HSE06+D3(BJ) run on W₂NbS₃Se₃ (Cm, No. 8) (remark: doubtful: it includes the strain energy of another functional's geometry) finished: formation energy = -0.90 eV/atom
SG4 run on ordered AlAs₀.₇₅Sb₀.₂₅ (P3m1, No. 156) finished: hole mass (harmonic mean over directions) = 0.260 m_e, shear modulus (Hill average) = 33.36 GPa, Young's modulus (Hill average) = 85.91 GPa, elastic constant C11 = 116.5 GPa, elastic constant C12 = 47.07 GPa
DFT-r2SCAN run on YSn₂N₃ (P3̄m1, No. 164) (remark: doubtful) finished: formation energy = -0.20 eV/atom
DFT-PBEsol run on Ge₃P₄ (P4̄3m, No. 215) finished: bulk modulus = 60 GPa